Simulation summary

With r²SCAN, we obtain for Co on the Cr site in intermetallic CrGa4 (R-3m) (1 in every 5 substituted) an electronic DOS in a window of about ±0.4 eV centered on the Fermi energy of 0.279 states/eV per atom.
With GGA-PBEsol, we obtain for Zn on the Al site (next to 8 Al and 4 Ta) in intermetallic Ta4Al5 (I4/mmm) (1 in every 15 substituted) an electronic DOS in a window of about ±0.4 eV centered on the Fermi energy of 0.409 states/eV per atom.